## In5GaAs5Sb (Cm), Te substituting for As (site 1 of 5), 1 in 15
r2SCAN+SOC results
remark: doubtful: it includes the strain energy of another functional's geometry
substitution energy: 0.45 eV

## Ta-Ru-Rh compound TaRu2Rh (P4/mmm, no. 123), neutral antisite tantalum on the ruthenium sublattice (Ta_Ru), 32-atom cell, chemical potentials of the pure elements
DFT-PBEsol results
E_form: -0.01 eV